First-principles data

With AM05, we obtain for HfNbPtSe6 (P3m1) (remark: doubtful: it includes the strain energy of another functional's geometry) a formation energy from the elements of -0.8 eV/atom.
Calculations on CTi₂O₆ (C222) with SevenNet-0 (machine-learned potential) yield a formation energy from the elements of -2.4 eV/atom.